PBEsol on HSE06 geometries run on hafnium(IV) oxide [Pca2_1], complex formed by aluminum on the hafnium site and fluorine on the oxygen site, charge +1, spin 1/2, on the O site with 3 Hf at a mean 2.10 Å, about C1 symmetry, nucleus: Hf with 7 O at 2.08 to 2.24 Å, 3.6 Å from the atom with the most spin (remark: a lower, rearranged state exists; the electron may be partly the host's own) finished: Voronoi spin population of the atom = -0.001 electrons